First-principles data

Task: estimate the rigid-ion Morse (force field) result for tetragonal ordered BaZr0.5Ti0.5O3 (space group P4/mmm, No. 123) ((110)-plane biaxial strain: +1%).
Answer: strain energy 2.462 meV/atom and avg. in-plane stress (+ = tension) 2.807 GPa

Task: estimate the PET-MAD-S 1.6 (machine-learned potential) result for rhombohedral CdPbSeTe (space group R3m, No. 160) (-1.5% equibiaxial strain in (0001), other strain components zero).
Answer: strain energy 4.596 meV/atom and avg. in-plane stress (+ = tension) -1.767 GPa

Task: estimate the PET-MAD-S 1.6 (machine-learned potential) result for rhombohedral C4NbTa2Ti (space group R3m, No. 160) ((0001)-plane biaxial strain: +1%).
Answer: strain energy 2.834 meV/atom and avg. in-plane stress (+ = tension) 4.130 GPa

Task: estimate the GFN1-xTB (tight binding) result for Al2PAs (space group R3m) (+2.25% biaxial strain in the (11-20) plane, other dimensions held).
Answer: strain energy 10.35 meV/atom and avg. in-plane stress (+ = tension) 3.233 GPa

Task: estimate the PET-MAD-S 1.6 (machine-learned potential) result for monoclinic ordered PbS0.5Se0.25Te0.25 (space group P2/m, No. 10) (-1.5% equibiaxial strain in (001), other strain components zero).
Answer: strain energy 4.580 meV/atom and avg. in-plane stress (+ = tension) -1.702 GPa

Task: estimate the PBEsol result for orthorhombic ordered Hf0.5Zr0.25Ti0.25O2 (space group C222, No. 21) ((001)-plane biaxial strain: +1.5%).
Answer: strain energy 3.214 meV/atom and avg. in-plane stress (+ = tension) 2.768 GPa

Q: What does PET-MAD-S 1.6 (machine-learned potential) give for Y2CdP2Br2 (space group R3m) (+0.75% biaxial strain in the (0001) plane)?
A: The strain energy is 0.951 meV/atom and the avg. in-plane stress (+ = tension) is 0.686 GPa.

Q: What does PBE give for cadmoselite (cadmium selenide) ((0001)-plane biaxial strain: +1.5%)?
A: The strain energy is 3.182 meV/atom and the avg. in-plane stress (+ = tension) is 1.121 GPa.

Q: What does PET-MAD-S 1.6+D3(BJ) (machine-learned potential) give for tetragonal O6PbSrTi2 (space group I4mm, No. 107) ([100] axis strained uniaxially by +1.5%)?
A: The strain energy is 2.118 meV/atom and the stress along the uniaxial loading direction (positive for tension) is 3.710 GPa.

Task: estimate the PBE+D3(BJ) result for MgPb (space group P4/mmm) (+3.6% biaxial strain in the (001) plane, other dimensions held) (remark: doubtful).
Answer: strain energy 17.76 meV/atom

Task: estimate the EAM (force field) result for monoclinic CoFe3Ni8 (space group P2/m, No. 10) (uniaxially strained by +2.25% along [001], zero transverse strain).
Answer: strain energy 4.204 meV/atom and stress along the uniaxial loading direction (positive for tension) 5.145 GPa

Task: estimate the MS2 result for B20 CoSi (space group P213) (+1% biaxial strain in the (001) plane).
Answer: strain energy 2.807 meV/atom and avg. in-plane stress (+ = tension) 4.384 GPa

Task: estimate the r²SCAN result for trigonal ordered Hf1.5Zr0.5NbN3 (space group P3m1, No. 156) (+2.4% equibiaxial strain in (0001), other strain components zero) (remark: doubtful).
Answer: strain energy 25.34 meV/atom

Task: estimate the PET-OMAD-S (machine-learned potential) result for SrCaZrTiO6 (space group P-42c) (+2% uniaxial strain along [001], other dimensions held).
Answer: strain energy 5.156 meV/atom and stress along the uniaxial loading direction (positive for tension) 6.462 GPa

Q: What does r²SCAN give for orthorhombic ordered Sn0.5Si1.5GeC (space group Pmm2, No. 25) (+3% equibiaxial strain in (001), other strain components zero) (remark: doubtful)?
A: The strain energy is 20.76 meV/atom.

Task: estimate the PET-OMat-S (machine-learned potential) result for In5Sb4As (space group R3m) (+1.5% uniaxial strain along [0001]).
Answer: strain energy 1.540 meV/atom and stress along the uniaxial loading direction (positive for tension) 0.978 GPa